## monoclinic Si2TeSe3 [No. 8]
r2SCAN + spin-orbit coupling results
spin-splitting energy ΔE (VB): 1 meV
conduction-band spin splitting: 1 meV

## rhombohedral LiCoC2O6 [No. 148]
r2SCAN + spin-orbit coupling results
spin-splitting energy ΔE (VB): 0.00 meV
valence-band spin-splitting strength αv: 0.00 eV Å
conduction-band spin splitting: 0.00 meV
spin-splitting coefficient α for conduction electrons: 0.00 eV Å

## rhombohedral CaGeF6 [No. 148]
r2SCAN + spin-orbit coupling results
spin-splitting energy ΔE (VB): 0.00 meV
valence-band spin-splitting strength αv: 0.00 eV Å
conduction-band spin splitting: 0.00 meV
spin-splitting coefficient α for conduction electrons: 0.00 eV Å

## monoclinic C5H5BO4 [No. 14]
r2SCAN + spin-orbit coupling results
spin-splitting energy ΔE (VB): 0.00 meV
valence-band spin-splitting strength αv: 0.00 eV Å
conduction-band spin splitting: 0.00 meV
spin-splitting coefficient α for conduction electrons: 0.00 eV Å

## trigonal GaScCu2O4 [No. 164]
r2SCAN + spin-orbit coupling results
spin-splitting energy ΔE (VB): 0.00 meV
valence-band spin-splitting strength αv: 0.00 eV Å
conduction-band spin splitting: 0.00 meV
spin-splitting coefficient α for conduction electrons: 0.00 eV Å

## monoclinic K6H5Cl [No. 12]
r2SCAN + spin-orbit coupling results
spin-splitting energy ΔE (VB): 0.00 meV
valence-band spin-splitting strength αv: 0.00 eV Å
conduction-band spin splitting: 0.00 meV
spin-splitting coefficient α for conduction electrons: 0.00 eV Å

## monoclinic SrBa3N2F2 [No. 8]
r2SCAN + spin-orbit coupling results
spin-splitting energy ΔE (VB): 27 meV
valence-band spin-splitting strength αv: 0.13 eV Å
conduction-band spin splitting: 0.00 meV

## trigonal Mo2LuCsO8 [No. 164]
r2SCAN + spin-orbit coupling results
spin-splitting energy ΔE (VB): 0.00 meV
valence-band spin-splitting strength αv: 0.00 eV Å
conduction-band spin splitting: 0.00 meV
spin-splitting coefficient α for conduction electrons: 0.00 eV Å

## Ba8As4Br3Cl [R-3m]
r2SCAN + spin-orbit coupling results
spin-splitting energy ΔE (VB): 0.00 meV
valence-band spin-splitting strength αv: 0.00 eV Å
conduction-band spin splitting: 0.00 meV
spin-splitting coefficient α for conduction electrons: 0.00 eV Å

## triclinic C5H5NIBr [No. 2]
r2SCAN + spin-orbit coupling results
spin-splitting energy ΔE (VB): 0.00 meV
valence-band spin-splitting strength αv: 0.00 eV Å
conduction-band spin splitting: 0.00 meV
spin-splitting coefficient α for conduction electrons: 0.00 eV Å

## tetragonal Pb2BaBrF5 [No. 129]
r2SCAN + spin-orbit coupling results
spin-splitting energy ΔE (VB): 0.00 meV
valence-band spin-splitting strength αv: 0.00 eV Å
conduction-band spin splitting: 0.00 meV
spin-splitting coefficient α for conduction electrons: 0.00 eV Å

## monoclinic Re3RbBr10 [No. 12]
r2SCAN + spin-orbit coupling results
spin-splitting energy ΔE (VB): 0.00 meV
valence-band spin-splitting strength αv: 0.00 eV Å
conduction-band spin splitting: 0.00 meV
spin-splitting coefficient α for conduction electrons: 0.00 eV Å

## monoclinic Ac2O6S [No. 15]
r2SCAN + spin-orbit coupling results
spin-splitting energy ΔE (VB): 0.00 meV
valence-band spin-splitting strength αv: 0.00 eV Å
conduction-band spin splitting: 0.00 meV
spin-splitting coefficient α for conduction electrons: 0.00 eV Å

## tetragonal HgK2GeSe4 [No. 121]
r2SCAN + spin-orbit coupling results
spin-splitting energy ΔE (VB): 0.00 meV
valence-band spin-splitting strength αv: 0.07 eV Å
conduction-band spin splitting: 0.00 meV

## triclinic InK3O3 [No. 2]
r2SCAN + spin-orbit coupling results
spin-splitting energy ΔE (VB): 0.00 meV
valence-band spin-splitting strength αv: 0.00 eV Å
conduction-band spin splitting: 0.00 meV
spin-splitting coefficient α for conduction electrons: 0.00 eV Å

## orthorhombic ZnBiLiO4 [No. 74]
r2SCAN + spin-orbit coupling results
spin-splitting energy ΔE (VB): 0.00 meV
valence-band spin-splitting strength αv: 0.00 eV Å
conduction-band spin splitting: 0.00 meV
spin-splitting coefficient α for conduction electrons: 0.00 eV Å